Simulation summary

α-quartz SiO2(0001) with 9.7 geminal silanols per nm², band of the Si-O stretch of OH bonded to Si (the lower in wavenumber of 2 such; one mode per cell) at the reacting site after the step O-H* + SiMe3(NMe2) → O-SiMe3* + HNMe2, 1.4 nm² cell
functional: rev-vdW-DF2
remark: the product may have lower forms
mean length of the stretching bonds: 1.629 Å